{"formula": "(101) surface of α-cristobalite SiO2 with 4.9 Q³ silanols/nm²", "case": "band of the O-H stretch of OH bonded to Hf and O (one mode per cell) at the reacting site after the step O-HfCl3* + H2O2 → O-HfCl2(OOH)* + HCl (earlier: HfCl4 binds at O-H and loses Cl as HCl), in-plane cell area of 1.6 nm²", "xc": "rev-vdW-DF2", "remark": "the product may have lower forms", "mean bond length ⟨r⟩ of the stretching bonds [angstrom]": 0.984}
{"formula": "hydroxylated monoclinic HfO2(-111), with 2.3 terminal OH and 2.3 bridging OH per nm²", "case": "band of the symmetric Mo-F stretch of F bonded to Mo (one mode per cell) at the reacting site after the step O-MoF5* + H2O → O-MoF4(OH)* + HF (earlier: MoF6 binds at O-H and loses F as HF), 1.3 nm² cell", "xc": "rev-vdW-DF2", "remark": "other bonds also changed, which the equation doesn't show; the product may have lower forms", "mean bond length ⟨r⟩ of the stretching bonds [angstrom]": 1.870}